{"compound": "Ti in place of Al at the 180° domain wall on (10-10) in wurtzite AlN", "system": "the zigzag inversion boundary IDB*, charge +1, one defect per 185 Å² of wall", "method": "r2SCAN+rVV10", "minimum bond length at Ti in the minimum-energy configuration at the domain wall [Å]": 1.90, "Bader charge of Ti at its most stable site at the domain wall [e]": 2.06, "shortest bond length of Ti in the energetically favored domain [Å]": 1.91, "Bader partial charge of the titanium atom in its preferred domain [e]": 2.05}